Calculated properties

At the RPBE//rev-vdW-DF2 level, Ru(dmpd)2 adsorbed on Ru(0001) precovered with 7.5 NH per nm² (1.59 nm² cell, dmpd: 2,4-dimethylpentadienyl) (remark: the same calculation in rev-vdW-DF2 missed its lab check on clean surfaces; it binds differently on the clean surface) shows a change in adsorption energy from the clean surface (positive if weaker) of 0.47 eV.
At the optB88-vdW//rev-vdW-DF2 level, MoO2(acac)2 adsorbed on Mo(110) precovered with 11.4 Si per nm² (1.75 nm² cell, acac: acetylacetonate) (remark: the same calculation in rev-vdW-DF2 missed its lab check on clean surfaces; an adsorbed state may be short-lived; it binds differently on the clean surface) shows a change in adsorption energy from the clean surface (positive if weaker) of 2.60 eV.